Compound	Space group	Case	Functional	Remark	Result
Cd4ZrCaSb4	P2/m	-	GGA-PBEsol	-	smallest first-neighbour distance of cadmium 2.870 Å; d_max from Cd to its first coordination shell 3.147 Å
Ti3NbC4	R-3m	-	LDA	-	density of electronic states g(E) within roughly 0.2 eV on either side of the Fermi level 0.247 states/eV per atom
Ni6PtFe	P4/mmm	under biaxial strain of +1.5% in the (001) plane	GGA-PBEsol	-	a 3.603 Å; c-axis lattice parameter 6.938 Å; theoretical density 11.12 g/cm^3; mean nearest-neighbour distance 2.473 Å; smallest first-neighbour distance of platinum 2.548 Å; d_max from Pt to its first coordination shell 2.555 Å
In2O3	P-3m1	-	GGA-PBEsol	doubtful	reciprocal of the direction-averaged inverse hole effective mass 1.354 mₑ
Co7Ti4Ge6	Im-3m	[111] axis strained uniaxially by +2%	RPBE	-	calculated energy gap 0.0 eV
MoWTe4	P-6m2	-	TASK	doubtful	effective mass of electrons 0.86 mₑ
Pt8GeSi7	Pm	-	revTPSS	-	density of electronic states g(E) within roughly 0.4 eV on either side of the Fermi level 0.254 states/eV per atom
Au2PtSn	Fm-3m	-	SevenNet-0 (machine-learned potential)	without LO-TO splitting	ω_max(Γ) 86 1/cm